Simulation summary

CsSrAs (P4/nmm) by BEEF-vdW -> Debye temperature from elastic constants 134.3 K
magnesium gallium telluride (MgGa₂Te₄) (I4̄) by DFT-PBEsol -> Debye temperature from elastic constants 183.8 K
SiSn (I2₁2₁2₁) by PET-OMAD-S (machine-learned potential) -> Debye temperature from elastic constants 270.1 K
intermetallic NiCuBi₂ (P3̄m1) by DFT-PBEsol -> Debye temperature from elastic constants 222.3 K
intermetallic WMo₂Ni (I4/mmm) by DFT-PBEsol -> Debye temperature from elastic constants 296.3 K
indium bismuth telluride (InBiTe₂) (R3m) by DFT (r2SCAN) -> Debye temperature from elastic constants 130.1 K
Ag₂PS₃ (Imm2) by DFT-PBEsol -> Debye temperature from elastic constants 235.2 K
beryllium copper gallium sulfide (Be₂CuGaS₄) (I4̄2m) by DFT-PBEsol -> Debye temperature from elastic constants 487.0 K
indium gallium aluminum arsenide (In₂Ga₂AlAs₅) (I4̄m2) by DFT-PBEsol -> Debye temperature from elastic constants 293.3 K
intermetallic HfCuNiAl (F4̄3m) by DFT-PBEsol -> Debye temperature from elastic constants 331.2 K
Cu2Hg2Sc2TeS5 (P1) by DFT-PBEsol -> Debye temperature from elastic constants 174.1 K
mercury lead sulfide (Hg₃PbS₄) (P4̄3m) by PET-OMAD-S (machine-learned potential) -> Debye temperature from elastic constants 110.5 K
Zn₆SSe₂Te₃ (Pm) by DFT-PBEsol -> Debye temperature from elastic constants 253.6 K
WCuPtNi (I-4m2) by DFT-PBEsol -> Debye temperature from elastic constants 309.0 K
intermetallic RhCu₂ (C2/m) by DFT-PBEsol -> Debye temperature from elastic constants 350.1 K
V2CGa (R-3m) by DFT-PBEsol -> Debye temperature from elastic constants 565.1 K